DFT results

Ga1 P1 Sr1 in P4/nmm was studied in DFT-PBEsol, where its lowest zone-center optical phonon frequency (negative if imaginary) equals -51.88 cm-1.
Al2 N1 Y6 in Fm-3m was studied in DFT-PBEsol, where its V/N equals 23.7 Å³ per atom.
Cu2HgSiS4 in Pc (+3% shear strain between [001] and [010]) was studied in DFT-PBEsol (remark: without LO-TO splitting), where its highest optical phonon frequency at Γ equals 504 cm-1.
ordered W0.5Mo0.5O3 in R3m was studied in N12, where its V/N equals 13.9 Å³ per atom.
Within MACE-MPA-0+D3(BJ) (machine-learned potential), Cu2Bi2O2SSe in P4mm is found to have a V/N of 16.4 Å³ per atom.
Ag2Au in I4/mmm was studied in AM05, where its formation enthalpy equals -0.04 eV/atom.
Na2CdHfSe2Te2 in Fmm2 was studied in DFT-PBEsol, where its formation enthalpy equals -0.76 eV/atom.
Zr2WGe2Si4 in C222 was studied in BLYP (remark: doubtful: it includes the strain energy of another functional's geometry), where its formation enthalpy equals -0.07 eV/atom.
Mg1 Pt6 Si1 in P4/mmm was studied in DFT-PBEsol, where its V/N equals 14.6 Å³ per atom.
Within DD-PBE0, Rb2ThCl4IBr in Cm (on the lattice of Cs2ThCl4IBr) is found to have a calculated minimum direct band gap of 7.153 eV.
Rb2CrBr4 in I4/mmm was studied in r2SCAN+rVV10, where its DOS near E_F (about ±0.2 eV) equals 0.119 states/eV per atom, its electron spin polarization in an energy window around E_F equals 100 % and its largest local magnetic moment (spin contribution) equals 3.753 μB.
Within HISS, Al2 As1 O8 Ta1 in Cmmm is found to have a calculated band-gap energy of 4.05 eV.
GaAsSSe3 in P1 (on the lattice of GaPSSe3) was studied in DFT-r2SCAN, where its average distance from each atom to its closest neighbor equals 2.275 Å and its average distance from the As site to its 4 nearest neighbors equals 2.294 Å.
RbMgCl3 in Pm-3m (+0.5% biaxial strain in the (110) plane) was studied in r2SCAN+D4, where its energy relative to the unstrained structure equals 0.288 meV atom⁻¹ and its average in-plane stress (σ_xx + σ_yy)/2 (tensile > 0) equals 0.368 GPa.
antiperovskite Sr3SnO in Pm-3m (-1.6% [001] uniaxial strain) was studied in DFT-HSE06, where its energy relative to the unstrained structure equals 2.788 meV atom⁻¹ and its uniaxial stress (tension positive) equals -2.139 GPa.
Within EAM (force field), Cu1 Pt4 in I4/mmm is found to have a lowest zone-center optical phonon frequency (negative if imaginary) of 64.92 cm-1.